Computed values

Within r2SCAN-L, neutral V_H (site 3 of 3) in orthorhombic NaH3O2 [Pbca, orthorhombic] (48-atom cell) is found to have a net μ_spin per cell of 1 μ_B.